Simulation summary

compound & system & functional & remark & result \\
\hline
hydroxylated α-cristobalite SiO2(101) (single silanols, 4.9 OH/nm²) & Hf atom (in C6H19HfInN3O2; bonded to O and 3 N) of the adsorbed product of the step In-O-H* + Hf(NMe2)4 → In-O-Hf(NMe2)3* + HNMe2 (earlier: InMe3 binds at O-H and loses Me as CH4, then H2O replaces the grafted group's Me with OH, releasing CH4 (twice)), coverage 0.61 per nm² & HSE06 ΔSCF on r2SCAN+rVV10 geometries & its lab check passed, but had no case like this; its calibration, in a metal, may not carry over; the product may have lower forms; less sure for a transition metal in a compound & BE(Hf 4f7/2) relative to E_vac of the surface prior to adsorption (single-line experimental calibration) 21.45 eV \\
bare a-InGaZnO4 & surface In atom (bonded to 3 O, and to F of the adsorbate; 0.7 Å below the adsorbate-free surface's top heavy atom) beside reacted NF3 (split into NO (with O from the slab, on O), F (on In and Zn) and 2 × F (on Ga)), coverage 0.86 per nm² & HSE06 ΔSCF on r2SCAN+rVV10 geometries & its lab check passed, but had no case like this; one small patch, and a learned potential made the glass; other products may be lower & XPS chemical shift of In 3d5/2 from the substrate component 0.90 eV \\
the reaction CH2NC* + O* → CHNC* + OH* on Mo(111) & - & rev-vdW-DF2 & this method missed its lab check & activation barrier from reactants adsorbed at infinite separation 1.06 eV \\